Simulation summary

Within DFT (r2SCAN), Ni in hcp Ru at the symmetric tilt grain boundary with boundary plane (11-24) and rotation axis [1-100] (Ru substitutional site, 2.6 Å off the boundary plane, 1 solute/0.65 nm²) (remark: this method missed its lab check) is found to have a segregation energy from substitutional solution in bulk ruthenium (negative when the solute is bound) of -0.05 eV.
an H interstitial near the interface of fully strained In0.5Ga0.5As on InP(001) (in In0.5Ga0.5As, 8.9 Å from interface 1, +1 charge state attached to 1 As, -1 charge state attached to 1 Ga) was studied in hybrid DFT (HSE06) (remark: one site in one model), where its net spin moment of the cell at charge 0 equals 1 μB, its nearest-neighbor distance of the H atom, to As, charge state 0 equals 1.696 Å, its Q(H) from IAO analysis, charge state 0 equals -0.06 e and its Hirshfeld spin population of the most spin-polarized atom, As, charge state 0 equals 0.29 μB.
Within optB88-vdW//rev-vdW-DF2, the transfer of one hydrogen atom from (CH3)2NNH2* to the surface, leaving CH3N(CH2)NH2*, on Ir(111) initially covered with 1.9 EtCp groups/nm² (slab cell with a surface area of 1.61 nm²) (remark: the same calculation in rev-vdW-DF2 missed its lab check on clean surfaces' barriers; the clean surface's cell may differ in width) is found to have a transition-state destabilization relative to the clean surface, both energies referenced to the gas (positive = less stable) of 0.53 eV.
A free-standing (111) slab, 1.09 nm thick, of triniobium aluminide (Nb3Al) (Pm-3n, cubic) (atomic layers: 15, termination: Al on both faces) was studied in PBEsol + non-self-consistent spin-orbit coupling on rescaled r2SCAN geometries, where its g(E_F), electronic density of states per atom at the Fermi level equals 0.902 states/(eV atom).
Within r2SCAN molecular dynamics, one impact of a neutral 25 eV Ar atom on partially Cl-substituted H–Si(111), one H per top Si atom before 5.2 H→Cl exchanges per nm² (vertical incidence, aimed 0.1 Å from the highest Si, line passing 0.10 Å from an H at z = +1.5 Å and 0.10 Å from an Si at z = 0 (z up from the top), slab 0 K, depth below the host's top atom, negative above) (remark: one trajectory, not a mean) is found to have a potential energy gain after 1.2 fs of -0.02 eV, a potential energy gain after 7.1 fs of 0.08 eV, a potential energy gain after 13 fs of 0.97 eV, a potential energy gain after 19 fs of 4.81 eV, a potential energy gain after 22.2 fs of 7.42 eV and a potential energy gain after 26.2 fs of 4.22 eV.
Si3H8 at the Si-terminated (111) surface of CoSi2 precovered by 1.3 iPr-amd per nm² (1.49 nm² cell, iPr-amd: N,N'-diisopropylacetamidinate) was studied in optB88-vdW//rev-vdW-DF2 (remark: the same calculation in rev-vdW-DF2 missed its lab check on clean surfaces; the clean surface's cell may differ in width), where its adsorption energy difference from the bare surface (positive if weaker) equals 0.07 eV.
Within r2SCAN+rVV10//rev-vdW-DF2, the reaction of adsorbed cyclopentadienyl to give adsorbed CHCHCHCHCH on the (100) surface of rhodium (remark: not checked against measurements) is found to have a reaction energy for separately adsorbed reactants and products of 0.43 eV.
Within transition-state theory with Eckart tunneling on PBE0-D3(BJ)//ωB97X-D3(BJ), the gas-phase reaction CpIn + CH3CH2OH → In(CH3CH2O) + C5H6 (remark: the same calculation in ωB97M-V missed its lab check on rates) is found to have a log10(k_∞/cm³ molecule⁻¹ s⁻¹) at 100 °C of -21.0, a log10(k_∞/cm³ molecule⁻¹ s⁻¹) at 200 °C of -19.5, a log10(k_∞/cm³ molecule⁻¹ s⁻¹) at 300 °C of -18.6 and a log10(k_∞/cm³ molecule⁻¹ s⁻¹) at 400 °C of -17.9.